{"compound": "orthorhombic ScRhGe", "space_group": "Pnma, no. 62", "system": "(010) slab, t_film = 8.2 Å", "method": "EV93", "work function [eV]": 3.55}
{"compound": "SrMg2PtIn", "space_group": "I4mm", "system": "(100) surface, 6.6 Å film", "method": "PET-OMAD-S (machine-learned potential)", "surface energy [J/m2]": 0.78}